{"compound": "MoSi2-type Ti2Pd", "system": "point defect Hf(Ti), 1-in-18 replacement", "method": "r²SCAN", "unit-cell edge length a [Å]": 3.112, "c-axis length [Å]": 9.992, "average bond length at the dopant site (14 nearest neighbors) [Å]": 2.974, "relative change in volume per atom [%]": 1.248}
{"compound": "AgHS", "space_group": "C2/m", "system": "F substituting for S, 1 in 16", "method": "r²SCAN", "unit-cell edge length a [Å]": 7.732, "b lattice parameter [Å]": 4.453, "c-axis length [Å]": 6.031, "average distance from the dopant site to its nearest neighbor [Å]": 0.937, "relative change in volume per atom [%]": 1.446}
{"compound": "CaAgAsO4", "space_group": "I-4", "method": "GGA-PBEsol", "unit-cell edge length a [Å]": 5.569, "c-axis length [Å]": 7.940, "ρ [g/cm3]": 3.869, "nearest-neighbor distance averaged over all atoms [Å]": 1.879, "shortest interatomic distance [Å]": 1.715}
{"compound": "Cu1 Sb2 Ti5", "space_group": "C2/c, no. 15", "system": "point defect Li(Cu), 1-in-4 replacement", "method": "r²SCAN", "unit-cell edge length a [Å]": 11.61, "b lattice parameter [Å]": 10.41, "c-axis length [Å]": 5.133, "average bond length at the dopant site (10 nearest neighbors) [Å]": 2.701, "relative change in volume per atom [%]": 0.440}
{"compound": "Cl2 F2 Fr2 Hg1", "space_group": "I4/mmm, no. 139", "method": "HSE", "unit-cell edge length a [Å]": 5.044, "c-axis length [Å]": 16.40, "ρ [g/cm3]": 6.014, "nearest-neighbor distance averaged over all atoms [Å]": 2.692, "shortest interatomic distance [Å]": 2.455}
{"compound": "Ca2 Cu3 O5", "space_group": "Cmmm, no. 65", "method": "r²SCAN", "unit-cell edge length a [Å]": 3.849, "b lattice parameter [Å]": 19.09, "c-axis length [Å]": 3.192}
{"compound": "In3AlP3Sb", "space_group": "Cm", "system": "Te substituting for Sb, 1 in 4", "method": "r²SCAN", "unit-cell edge length a [Å]": 15.51, "b lattice parameter [Å]": 4.249, "c-axis length [Å]": 7.321, "average bond length at the dopant site (4 nearest neighbors) [Å]": 2.812, "relative change in volume per atom [%]": 0.821}
{"compound": "MnS (manganese(II) sulfide)", "space_group": "Cmc21, no. 36", "system": "point defect N(S), 1-in-16 replacement", "method": "GGA-PBEsol", "unit-cell edge length a [Å]": 3.525, "b lattice parameter [Å]": 6.175, "c-axis length [Å]": 5.983, "average bond length at the dopant site (4 nearest neighbors) [Å]": 1.873, "relative change in volume per atom [%]": -15.72}